Within r2SCAN, SrYMgZr2N5 in P3m1 is found to have a magnetization M of 0.00 μB/atom.

Within PET-OMat, harmonic, on a structure that the potential relaxed and DFT didn't, Y3MgSn2 in Immm is found to have a lowest zone-center optical phonon frequency (MLIP, imaginary shown as negative) of 69 cm⁻¹, a MLIP highest zone-center phonon frequency without the non-analytical correction of 255 cm⁻¹, a minimum phonon frequency over cell-doubling q-points with a machine-learned interatomic potential (negative values denote imaginary frequencies) of 39 cm⁻¹, a frequency of the most unstable phonon mode with a machine-learned interatomic potential (negative, or 0 if all modes are stable) of 0 cm⁻¹, a maximum phonon frequency (machine-learning potential) of 260 cm⁻¹ and a ⟨ω_ph⟩ (ML potential) of 127 cm⁻¹.

ZnAl2SnO6 in P-1 was studied in r2SCAN+rVV10, where its magnetization M equals 0.00 μB/atom.

FeCoRuSi in F-43m was studied in r2SCAN+rVV10, where its volume equals 11.8 Å^3/atom.

Within r2SCAN, a (2-1-11) slab of PtAs2O6 in P-31m is found to have a surface energy γ of 0.52 J/m2.

Within r2SCAN, a (10-13) slab of V2Cr2GaAl in P3m1 is found to have a surface energy γ of 2.16 J/m2.

Within r2SCAN, Sr3PdZn2Sb4 in Cm (spin-paired calculation) is found to have a formation enthalpy of -0.85 eV atom⁻¹.

A (12-3) slab of MnFe3Al in P21/c was studied in r2SCAN, where its WF equals 4.60 eV.